| Formula | System | Functional | Remark | Electronic work function (EWF) [eV] | Shortest interfacial bond length to substrate Pt [angstrom] | Bader atomic charge averaged over the first layer [e] | top-layer spin magnetic moment per atom (Hirshfeld, absolute value) [μ_B] |
|---|---|---|---|---|---|---|---|
| pseudomorphic Al on Pt(110) | 2 monolayers | r2SCAN+rVV10 | the program warned about an electronic state; the slab's magnetism may be an artefact | 4.47 | 2.55 | 1.77 | 0.00 |